First-principles data

1. ordered Hf0.5Zr0.5O2 (P21, #4), substitutional gold on the zirconium site, atomically ordered alloy: r²SCAN (remark: the spin is unsure) local magnetic moment on the Au atom in charge state -2, within its PAW sphere 0.53 μB